| crystal | system | theory | remark | barrier height for polarization switching [meV per formula unit] |
|---|---|---|---|---|
| polar o-HfO<sub>2</sub> co-doped with cation-site Ta (3.12%) and anion-site N (1.56%) | stress-free, one quasi-random Hf31TaO63N cell, uniform polarization reversal with the polar and spacer layers swapping roles | PBEsol | not checked against measurements; another path to the same state is lower | 87.6 |